Calculated properties

Q: What does r2SCAN meta-GGA give for neutral Te on the Zn site (site 3 of 3) in CdZn$_{3}$S$_{2}$Te$_{2}$ (Pm, #6) (32-atom host supercell, chemical potentials taken from the elemental phases)?
A: The defect formation enthalpy ΔH$_{f}$ is 3.24 eV.

Task: estimate the rVV10 result for a neutral vacant Te site (site 1 of 5) in W$_{3}$MoS$_{3}$Te$_{5}$ (P1, #1) (24-atom host supercell, chemical potentials taken from the elemental phases).
Answer: defect formation enthalpy ΔH$_{f}$ 2.19 eV

Task: estimate the optPBE-vdW result for a neutral vacant Mg site in MgZr$_{3}$C$_{2}$ (P6$_{3}$/mmc, #194) (36-atom host supercell, chemical potentials taken from the elemental phases) (remark: doubtful: it includes the strain energy of another functional's geometry).
Answer: defect formation enthalpy ΔH$_{f}$ 1.66 eV

Task: estimate the DFT (PBEsol) result for neutral interstitial O in Sc$_{3}$In$_{3}$Al$_{2}$N$_{8}$ (P3m1, #156) (32-atom host supercell, chemical potentials taken from the elemental phases).
Answer: defect formation enthalpy ΔH$_{f}$ 0.06 eV

Task: estimate the DFT-LDA result for a neutral vacant Ti site in ordered Ti$_{2}$Ge$_{0.5}$Si$_{0.5}$ (P4/mcc, #124) (24-atom host supercell, chemical potentials taken from the elemental phases) (remark: doubtful: it includes the strain energy of another functional's geometry).
Answer: defect formation enthalpy ΔH$_{f}$ 3.95 eV

Q: What does r²SCAN+D3(BJ) give for a neutral V vacancy (site 1 of 2) in V4Mo3 (R-3m) (28-atom cell, V-rich)?
A: The defect formation enthalpy ΔH$_{f}$ is 3.68 eV.

Task: estimate the PET-MAD-S 1.6 (machine-learned potential) result for a neutral vacant Ca site (next to 6 Au, 2 Ca and 6 Sn) in Ca$_{2}$Au$_{3}$Sn$_{2}$ (C2/m, #12) (42-atom host supercell, chemical potentials taken from the elemental phases).
Answer: defect formation enthalpy ΔH$_{f}$ 3.05 eV

Q: What does MS-B86bl give for a neutral vacant Zr site (next to 6 N) in Zr$_{8}$Ge$_{2}$C$_{3}$N$_{3}$ (P$\bar{3}$m1, #164) (48-atom host supercell, chemical potentials taken from the elemental phases) (remark: doubtful: it includes the strain energy of another functional's geometry)?
A: The defect formation enthalpy ΔH$_{f}$ is 3.21 eV.

Q: What does r2SCAN meta-GGA give for a neutral vacant O site (site 4 of 4) in Na$_{4}$TiO$_{4}$ (sodium orthotitanate) (P$\bar{1}$, #2) (36-atom host supercell, chemical potentials taken from the elemental phases)?
A: The defect formation enthalpy ΔH$_{f}$ is 5.90 eV.

Q: What does r2SCAN meta-GGA give for a neutral Cl vacancy (3-fold site) in K4W2OCl10 (I4/mmm) (34-atom cell, from the pure elements)?
A: The defect formation enthalpy ΔH$_{f}$ is 2.98 eV.

Q: What does HSE06 hybrid DFT give for neutral Se on the Te site (site 2 of 3) in ordered Ga$_{2}$Se$_{1.5}$Te$_{1.5}$ (Cm, #8) (30-atom host supercell, chemical potentials taken from the elemental phases) (remark: doubtful: it includes the strain energy of another functional's geometry)?
A: The defect formation enthalpy ΔH$_{f}$ is -0.44 eV.

Task: estimate the HSE06 hybrid DFT result for a neutral vacant Te site (site 2 of 2) in ordered GeSe$_{0.25}$Te$_{0.75}$ (Pm, #6) (32-atom host supercell, chemical potentials taken from the elemental phases) (remark: doubtful: it includes the strain energy of another functional's geometry).
Answer: defect formation enthalpy ΔH$_{f}$ 2.00 eV

Task: estimate the MS-PBEl result for neutral Zr on the Pd site (site 2 of 5) in ZrPd$_{14}$In (P4/mmm, #123) (32-atom host supercell, chemical potentials taken from the elemental phases) (remark: doubtful: it includes the strain energy of another functional's geometry).
Answer: defect formation enthalpy ΔH$_{f}$ -3.38 eV

Task: estimate the DFT (PBEsol) result for a neutral vacant Ga site in MgHfRhGa (F$\bar{4}$3m, #216) (32-atom host supercell, chemical potentials taken from the elemental phases).
Answer: defect formation enthalpy ΔH$_{f}$ 1.26 eV

Task: estimate the r²SCAN+SOC result for a neutral S interstitial in Mo$_{3}$S$_{3}$I (R$\bar{3}$, #148) (28-atom host supercell, chemical potentials taken from the elemental phases) (remark: doubtful: it includes the strain energy of another functional's geometry).
Answer: defect formation enthalpy ΔH$_{f}$ 2.06 eV

Task: estimate the DFT (PBEsol) result for a neutral vacant Ag site in Au$_{2}$AgAlTe$_{4}$ (I$\bar{4}$2m, #121) (32-atom host supercell, chemical potentials taken from the elemental phases).
Answer: defect formation enthalpy ΔH$_{f}$ 0.62 eV

Task: estimate the PET-MAD-S 1.6 (machine-learned potential) result for neutral Cu on the Sc site in YScCu (P4/nmm, #129) (24-atom host supercell, chemical potentials taken from the elemental phases).
Answer: defect formation enthalpy ΔH$_{f}$ 0.96 eV

Q: What does DFT (PBEsol) give for a neutral vacant P site (site 1 of 3) in Al$_{7}$P$_{3}$As$_{4}$ (R3m, #160) (56-atom host supercell, chemical potentials taken from the elemental phases)?
A: The defect formation enthalpy ΔH$_{f}$ is 3.84 eV.

Task: estimate the DFT (PBEsol) result for a neutral Si vacancy (next to 4 Si, 2 Ti and 2 V) in ZrTi2VSi8 (Amm2) (36-atom cell, from the pure elements).
Answer: defect formation enthalpy ΔH$_{f}$ 0.90 eV

Task: estimate the r²SCAN+D4 result for neutral S on the As site in keutschite (AgCu$_{2}$AsS$_{4}$) (40-atom host supercell, chemical potentials taken from the elemental phases).
Answer: defect formation enthalpy ΔH$_{f}$ 2.16 eV

Q: What does SevenNet-l3i5 (machine-learned potential) give for a neutral vacant Ir site (next to 10 Ir and 2 W) in WIr$_{7}$ (Fm$\bar{3}$m, #225) (Ir-rich limit, 32-atom supercell)?
A: The defect formation enthalpy ΔH$_{f}$ is 1.65 eV.

Q: What does GAM give for a neutral vacant Se site (6-fold site) in a sheet of Bi$_{2}$SSe$_{2}$ (35-atom host supercell, chemical potentials taken from the elemental phases) (remark: doubtful: it includes the strain energy of another functional's geometry)?
A: The defect formation enthalpy ΔH$_{f}$ is 1.24 eV.

Task: estimate the r2SCAN meta-GGA result for a neutral vacant vanadium site in ScZnVO$_{4}$ (Imma, #74) (28-atom host supercell, chemical potentials taken from the elemental phases).
Answer: defect formation enthalpy ΔH$_{f}$ 4.47 eV

Q: What does HSE06 hybrid DFT give for a neutral vacant In site (13-fold site) in Ti$_{4}$WIn$_{3}$ (P4/mmm, #123) (32-atom host supercell, chemical potentials taken from the elemental phases) (remark: doubtful: it includes the strain energy of another functional's geometry)?
A: The defect formation enthalpy ΔH$_{f}$ is 1.90 eV.

Q: What does DFT (PBEsol) give for neutral Co on the Ga site (12-fold site) in Zr$_{3}$Co$_{2}$Ga$_{4}$ (P$\bar{6}$, #174) (27-atom host supercell, chemical potentials taken from the elemental phases)?
A: The defect formation enthalpy ΔH$_{f}$ is 1.33 eV.

Q: What does MACE-MPA-0 (machine-learned potential) give for a neutral Ir-on-Mg antisite in MgTiIrRh (F-43m) (32-atom cell, from the pure elements)?
A: The defect formation enthalpy ΔH$_{f}$ is 2.08 eV.

Task: estimate the PET-MAD-S 1.6 (machine-learned potential) result for a neutral vacant Se site (site 1 of 2) in Pb$_{7}$Se$_{4}$Te$_{3}$ (Immm, #71) (28-atom host supercell, chemical potentials taken from the elemental phases).
Answer: defect formation enthalpy ΔH$_{f}$ 2.76 eV

Q: What does SevenNet-l3i5 (machine-learned potential) give for neutral interstitial Li in ordered Mg$_{0.125}$Zn$_{0.875}$O (C2, #5) (32-atom host supercell, chemical potentials taken from the elemental phases)?
A: The defect formation enthalpy ΔH$_{f}$ is -0.67 eV.

Q: What does r2SCAN meta-GGA give for a neutral vacant Ca site in CsCaN$_{3}$O$_{6}$ (R3, #146) (44-atom host supercell, chemical potentials taken from the elemental phases)?
A: The defect formation enthalpy ΔH$_{f}$ is 9.03 eV.

Task: estimate the HSE06 hybrid DFT result for neutral interstitial C in La$_{2}$Rh$_{3}$PtP$_{4}$ (C222, #21) (30-atom host supercell, chemical potentials taken from the elemental phases) (remark: doubtful: it includes the strain energy of another functional's geometry).
Answer: defect formation enthalpy ΔH$_{f}$ 2.14 eV

Q: What does r2SCAN meta-GGA give for a neutral vacant Sb site (site 1 of 2) in CdSbO$_{3}$ (R3, #146) (30-atom host supercell, chemical potentials taken from the elemental phases) (remark: doubtful)?
A: The defect formation enthalpy ΔH$_{f}$ is 1.97 eV.

Task: estimate the r2SCAN meta-GGA result for a neutral vacant Pt site (next to 4 Si, 1 Ti and 3 Zr) in ZrTiPt$_{2}$Si$_{2}$ (R3m, #160) (24-atom host supercell, chemical potentials taken from the elemental phases).
Answer: defect formation enthalpy ΔH$_{f}$ 2.84 eV